Simulation summary

TiRhAl5 (P4/mmm, no. 123) / OFR2 / density of states within about 0.2 eV of the Fermi energy: 0.372 states/eV per atom
CuAu3F8 (C2/m, no. 12) / rVV10 / formation energy from the elements: -1.11 eV atom⁻¹
TlSe-type In0.5Ga0.5Te / DFT (r2SCAN) / cell length a: 8.540 Å / length of lattice vector c: 6.785 Å / density: 5.903 g/cm^3 / average nearest-neighbor distance: 2.837 Å / shortest In–neighbor distance in the first coordination shell: 3.393 Å / longest center-to-vertex distance in the In coordination polyhedron: 3.599 Å
Ga2At3 (I41/amd), +1.5% biaxial strain in the (110) plane / DFT-LDA (remark: doubtful) / density of states within about 0.2 eV of the Fermi energy: 0.147 states/eV per atom
GaSiCN (P3m1, no. 156), fixed AlSiCN cell / DFT (r2SCAN) / average nearest-neighbor distance: 1.832 Å / ⟨d⟩ from the Ga site to its 4 NNs: 1.940 Å
Mg3Te2S (Cc, no. 9), P = 0.5 GPa / DFT (r2SCAN) / longest center-to-vertex distance in the Te coordination polyhedron: 2.798 Å / ΔV/V0: -1.115 %
SrBaPCl (P3m1) / hybrid DFT (HSE06) / theoretical VBM–CBM gap: 2.29 eV
Y3PdCd2 (P4/mmm, no. 123) / TPSS (remark: doubtful: it includes the strain energy of another functional's geometry) / formation energy from the elements: -0.52 eV atom⁻¹
Ir2PtNi (I-4m2, no. 119), +0.75% (001) biaxial strain / PBEsol+DMFT / largest long-lived d-shell local moment in the paramagnetic state: 0.220 μB / largest instantaneous d-shell magnetic moment: 1.059 μB / mass enhancement m*/m: 1.298
CH4 (I-43m, no. 217), P = 1 GPa / HSE06+D3 (remark: without LO-TO splitting) / ω_max(Γ): 3181 1/cm
Ca4RuIrRh2N4 (Fmmm) / hybrid DFT (HSE06) / density of states within about 0.4 eV of the Fermi energy: 0.334 states/eV per atom / maximum zone-centre phonon frequency ω_max of the modelled cell: 805.1 1/cm / alloy formation enthalpy from the Pmmm parent compounds Ca2IrRhN2 and Ca2RuRhN2: 1.444 meV/atom
Ag2Au2SnSb (P4mm) / TPSS / density of states within about 0.4 eV of the Fermi energy: 0.320 states/eV per atom